wurtzite GaN in P63mc, Ir on Ga's site, charge +1, spin 1/2, about Cs symmetry, nucleus: Ga with 4 N at 1.94 to 1.98 Å, 3.26 Å from the atom with the most spin, mean of 2 alike / HSE06 / nuclear quadrupole coupling constant (NQCC) of gallium-69: 11.3 MHz / asymmetry parameter η: 0.42 / net spin within the atom's Voronoi cell: 0.005 electrons / Ns↑ − Ns↓ in the atom's PAW sphere: 0.002 electrons / p contribution to the site's PAW-sphere spin magnetisation: 0.004 electrons / Nd↑ − Nd↓ in the atom's PAW sphere: 0.001 electrons